Computed values

1. 4H-SiC in P63mc, interstitial N, 4H polytype, charge 0, spin 1/2, about Cs symmetry, nucleus: Si with 4 C at 1.79 to 1.88 Å, 1.79 Å from the atom with the most spin, mean of 2 alike: r2SCAN on HSE06 geometries (remark: the isotropic part lacks core polarization) isotropic ²⁹Si hyperfine coupling a 37.3 MHz, axial ²⁹Si hyperfine coupling b (A∥ = a + 2b) 1.11 MHz
2. isolated system of one neutral carbon atom and one neutral nitrogen atom, energies in the center-of-mass system, collision at zero impact parameter, lowest state found: scalar-relativistic ωB97M-V (remark: not checked against measurements) distance of closest approach (at 1000 eV) 0.2045 Å, distance of closest approach (at 3000 eV) 0.1087 Å
3. 1T-HfS2 monolayer, free-standing, with one top-side S point vacancy and one Rh atom: RPBE on r2SCAN+rVV10 geometries (remark: not checked against measurements) barrier to pass through the sheet from where it lands (from above) 1.63 eV, barrier to pass through the sheet from where it lands (from below) 1.68 eV
4. Cd-for-Sn substitution in a freestanding 1T-phase SnS2 monolayer: HSE06 (remark: such values missed their lab check) transition level above valence band (+1/0) 0.81 eV, transition level below conduction band (+1/0) 1.72 eV, transition level relative to the vacuum level (+1/0) -6.64 eV, transition level above valence band (0/-2) 1.83 eV, transition level below conduction band (0/-2) 0.70 eV, transition level relative to the vacuum level (0/-2) -5.62 eV